Simulation summary

## Ge7Si25 (space group P1), (001)-oriented surface, terminated by Ge3Si over 4 Si, from the bulk band edges
r2SCAN results
ionisation energy: 4.9 eV

## AgPtAsS2 (space group Cmc21), (010) surface, ending in Ag over S, from the bulk band edges
HSE06 results
ionisation energy: 4.7 eV

## CdAl4O7 (space group C2/c), (111)-oriented surface, terminated by O over Cd, Al and O, from the bulk band edges
HSE06 results
ionisation energy: 8.3 eV

## GaMoF6 (space group R-3), (0001)-oriented surface, terminated by a half layer of Ga over 3 F, from the bulk band edges
r2SCAN+U results
ionisation energy: 7.6 eV

## CaAl4O7 (space group C2/c), (110) surface, ending in O over Al, half a plane of O and Al, from the bulk band edges
HSE06 results
ionisation energy: 9.7 eV

## K2CdPb (space group Cmcm), (001)-oriented surface, terminated by K2Pb over Cd, from the bulk band edges
HSE06 results
ionisation energy: 2.9 eV

## Ca3Al2N4 (space group C2/c), (101) surface, ending in Al over N, from the bulk band edges
HSE06 results
ionisation energy: 3.5 eV

## SbOF3 (space group P-1), (001)-oriented surface, terminated by F over F, from the bulk band edges
HSE06 results
ionisation energy: 11.2 eV